Simulation summary

crystal & symmetry & system & functional & result \\
\hline
PbGa4Ge3Sb4O24 & Pmm2, #25 & temperature: 300, bands: hse06, carriers: electrons, doping: 19 & phonons at Γ and the response to a field (r2SCAN) & zero-frequency dielectric constant ε(0) given to AMSET 13.7; effective polar-optical-phonon (POP) energy 68 meV \\
Ba2PbBi2 & Immm, #71 & - & r2SCAN+rVV10 & G 20 GPa; Young's modulus (Y) 50 GPa \\
delafossite AuAlO2 & R-3m, #166 & - & HSE06 hybrid DFT & calculated Eg 1.75 eV \\
Cu14ZnSi4 & I-42d & - & r2SCAN, from the optical spectrum & plasma frequency of the conduction electrons 4.26 eV \\
Be2Si5N8 & P-42m, #111 & - & HSE06 hybrid DFT & calculated smallest direct gap 4.52 eV \\
CdGeN2 & I-42d & - & r2SCAN meta-GGA & density ρ 6.76 g/cm3; energy above the convex hull of competing phases 10 meV per atom; atomization energy per atom 3.71 eV/atom \\
NiCu3Be4 & Im-3m, #229 & spin-orbit: if heavy & anisotropic Eliashberg theory in r2SCAN & anisotropic Eliashberg Tc (r2SCAN, with any spin-orbit correction) 0.2 K \\
Be2Ge5N8 & C2/m & - & r2SCAN meta-GGA & G 115 GPa; Young's modulus (Y) 282 GPa \\